Q: What does r²SCAN-L give for CsRb2ReO4 [I-4]?
A: The heat of formation is -1.76 eV/atom.